Computed values

When the interface between Ce(111) and Ti₂N(110) is calculated with r2SCAN+rVV10, the work of separation (WoS) is 2.79 J/m^2, the work of adhesion (capped at twice the metal surface energy) is 2.79 J/m^2, the contact angle θ is 19 degrees and the equilibrium interfacial distance d_0 is 1.89 angstrom.

We ran r2SCAN+rVV10 on the Rh(111)/Nb₅Ge₃(110) interface and found that its work of interfacial separation is 4.87 J/m^2, its closest atomic contact across the interface is 2.40 angstrom and its junction contact potential is 1.34 eV.

When the monoclinic Ga₂O₃(100)/RbAu(110) interface is calculated with r2SCAN+rVV10, the work of interfacial separation is 0.80 J/m^2, the closest atomic contact across the interface is 2.64 angstrom and the interface dipole potential step ΔV is 1.77 eV.

We ran r2SCAN+rVV10 on the LaPb₃(100)/NiSi(001) interface and found that its work of interfacial separation is 2.15 J/m^2, its closest atomic contact across the interface is 2.64 angstrom and its junction contact potential is -1.24 eV.

When P₀.₆Hf₀.₄O₁.₆₇N₀.₄₂ on top of GaN is calculated with r2SCAN with hybrid band edges (remark: a learned potential made the glass), the hole tunneling barrier is 0.868 eV.

We ran r2SCAN+rVV10 on monolayer BiOCl on Mo(111) (remark: the sheet didn't stay whole) and found that its unrelaxed W_sep is 0.803 J/m^2, its monolayer–substrate separation is 2.333 angstrom, its WF of the contact is 4.078 eV and its ΔE_vac on adding the sheet is 0.018 eV.

When a film of NbAs(001) on AgGaSe₂(110) is calculated with r2SCAN+rVV10 with HSE06 band edges (remark: this method failed a lab check: a barrier's change between two metals on one substrate), the n-type Schottky barrier height is -0.03 eV and the p-type Schottky barrier height is 1.42 eV.

We ran r2SCAN+rVV10 on the AgAlSe₂(101)/LaNbO₄(22-1) interface and found that its work of interfacial separation is 0.89 J/m^2, its closest atomic contact across the interface is 1.75 angstrom and its interface dipole potential step ΔV is 0.92 eV.

When Pnnm Pd2B(101) on I4/mmm RbAgO(101) is calculated with r2SCAN+rVV10 with HSE06 band edges (remark: this method failed a lab check: a barrier's change between two metals on one substrate), the n-type Schottky barrier height is 1.58 eV and the p-type Schottky barrier height is 1.30 eV.

When P-3m1 Ho2O2Se(01-11) on R-3m NaInSe2(10-11) is calculated with r2SCAN+rVV10 with HSE06 band edges (remark: 4f levels left out), the barrier height for holes going from Ho₂O₂Se to NaInSe₂ is 0.48 eV and the barrier height for electrons going from NaInSe₂ to Ho₂O₂Se is 1.66 eV.

We ran r2SCAN on crystalline W3AlN4 on amorphous HfO2 with 4.5 O/nm² between them (remark: a learned potential made the glass) and found that its vacuum work function of the separated metal slab is 5.561 eV.

We ran r2SCAN with HSE06 band edges on the Hf₅Si₃/Si(110) interface, with Li segregated at the interface (remark: this method failed its lab check) and found that its n-type Schottky barrier height is 0.56 eV and its p-type Schottky barrier height is 0.56 eV.

We ran r2SCAN+rVV10 with HSE06 band edges on a film of TaN(10-10) [P-6m2] on As₂Se₃(010) (remark: this method failed a lab check: a barrier's change between two metals on one substrate) and found that its n-type Schottky barrier height is 1.30 eV and its p-type Schottky barrier height is 0.67 eV.

When Sn₀.₈Lu₀.₂O₁.₉ on top of 4H-SiC is calculated with r2SCAN (remark: a learned potential made the glass), the mass density of the insulator is 6.795 g cm⁻³ and the optical dielectric constant of the insulator is 3.932.

When the ScRh/GaAs(110) interface is calculated with r2SCAN with HSE06 band edges (remark: this method failed its lab check), the n-type Schottky barrier height is 0.36 eV and the p-type Schottky barrier height is 0.87 eV.

We ran r2SCAN+rVV10 on the PtSe₂(0001)/SnS₂(0001) interface and found that its closest atomic contact across the interface is 3.55 angstrom and its interface dipole potential step ΔV is -0.34 eV.

We ran r2SCAN with HSE06 band edges on a largely disordered Ru₃Sr/Al₂O₃ gate stack, interfacial oxygen 7 nm⁻² (remark: a learned potential made the glass; doubtful) and found that its p-type Schottky barrier height is 4.584 eV.

When the ZrIr₃/InAlAs₂(001) interface is calculated with r2SCAN with HSE06 band edges (remark: this method failed its lab check), the n-type Schottky barrier height is 0.69 eV and the p-type Schottky barrier height is 0.67 eV.

When a film of Cu₂SnTe₃(010) on MgGeAs₂(100) is calculated with r2SCAN+rVV10 with HSE06 band edges (remark: this method failed a lab check: a barrier's change between two metals on one substrate), the n-type Schottky barrier height is 1.05 eV and the p-type Schottky barrier height is 0.46 eV.

When the ThIr₅(10-10)/CdCN₂(01-12) interface is calculated with r2SCAN+rVV10, the closest atomic contact across the interface is 2.13 angstrom and the interface dipole potential step ΔV is -0.17 eV.

When Cmcm TlI(001) on F-43m SiGe(110) is calculated with r2SCAN+rVV10, the work of interfacial separation is 0.62 J/m^2, the closest atomic contact across the interface is 2.56 angstrom and the interface dipole potential step ΔV is -0.84 eV.

When the YGe₃(010)/rhombohedral MoS₂(0001) interface is calculated with r2SCAN+rVV10, the closest atomic contact across the interface is 2.79 angstrom and the interface dipole potential step ΔV is -2.02 eV.

We ran r2SCAN+rVV10 on I-42d ZnSnSb2(110) on F-43m SiC(110) and found that its work of interfacial separation is 1.75 J/m^2, its closest atomic contact across the interface is 2.07 angstrom and its interface dipole potential step ΔV is -0.27 eV.

We ran r2SCAN+rVV10 on the Ag₂BaSnS₄(010)/LaBr₃(10-10) interface and found that its work of interfacial separation is 0.29 J/m^2, its closest atomic contact across the interface is 3.00 angstrom and its interface dipole potential step ΔV is 0.06 eV.